Computed values

* SnAu<sub>5</sub> (R32, #155), Mn<sub>Au</sub> (next to 9 Au and 3 Sn), 1 out of 20: DFT-HSE06 substitution energy -0.76 eV
* Cu<sub>2</sub>Pd<sub>10</sub>Re<sub>3</sub>Ti (Pmmm, #47): DFT-r2SCAN net magnetization 0.60 μB/atom
* Sr4STe3 (Cmmm): DFT-HSE06 a 9.264 Å, lattice parameter b 13.08 Å, unit-cell parameter c 4.617 Å, calculated density 4.545 g/cm³, average distance from each atom to its closest neighbor 3.215 Å, average distance between Te and its 6 nearest neighbours 3.306 Å
* V4NiGa (Cmmm), (100) surface, 7.8 Å film: DFT-HSE06 vacuum work function 4.44 eV
* ordered Sc<sub>0.75</sub>Ga<sub>0.25</sub>N (C2/m, #12), Va<sub>Ga</sub><sup>0</sup>, relative to the pure elements, supercell of 32 atoms: DFT-PBEsol (remark: doubtful) defect formation energy 5.59 eV
* Pb<sub>3</sub>SrS<sub>4</sub> (Cmmm, #65), Va<sub>Sr</sub><sup>0</sup>, relative to the pure elements, supercell of 32 atoms: r²SCAN+rVV10 defect formation energy 6.69 eV
* In<sub>3</sub>BAs<sub>2</sub>Sb<sub>2</sub> (Cm, #8): DFT-HSE06 calculated E<sub>g</sub> (direct) 0.252 eV
* PtY<sub>2</sub>Te(11-20) surface (R3m, #160), slab thickness = 8.3 Å: r²SCAN+SOC N(E) within ~0.2 eV of E<sub>F</sub> 0.392 states/eV per atom
* Ca4RhAg3 (R-3m): PET-OMAD-S (machine-learned potential) K<sub>0</sub> 48 GPa
* Al<sub>8</sub>Fe<sub>4</sub>Nd (I4/mmm, #139): mBEEF N(E) within ~0.4 eV of E<sub>F</sub> 0.560 states/eV per atom, spin polarization near the Fermi level -13.29 %, largest single-site spin moment (m<sub>max</sub>) 2.745 μ_B
* Hg<sub>2</sub>Cd<sub>2</sub>S<sub>3</sub>Te (Pm, #6), Cd<sub>Hg</sub><sup>0</sup> (next to 3 S and 1 Te), relative to the pure elements, supercell of 32 atoms: SCAN (remark: doubtful: it includes the strain energy of another functional's geometry) defect formation energy -1.05 eV
* MoNbF<sub>6</sub> (P4/mmm, #123): DFT-r2SCAN cell volume per atom 17.2 Å³/atom
* Co<sub>2</sub>CaSiP(1 0 0) surface (I4mm, #107), slab thickness = 7.6 Å: DFT-PBEsol vacuum work function 4.21 eV
* VZr<sub>2</sub>Te<sub>6</sub>, Va<sub>Te</sub><sup>0</sup> (next to 2 V and 1 Zr) in a sheet, supercell size: 27 atoms: HISS largest single-site spin moment (m<sub>max</sub>) 2.341 μ_B
* Al<sub>5</sub>ScN<sub>6</sub>(10-10) surface (P31m, #157), slab thickness = 4.8 Å: HISS calculated E<sub>g</sub> (direct) 4.088 eV
* VRbSe<sub>2</sub> (Fddd, #70): DFT-r2SCAN N(E) within ~0.4 eV of E<sub>F</sub> 0.585 states/eV per atom, spin polarization near the Fermi level 38.54 %, largest single-site spin moment (m<sub>max</sub>) 1.556 μ_B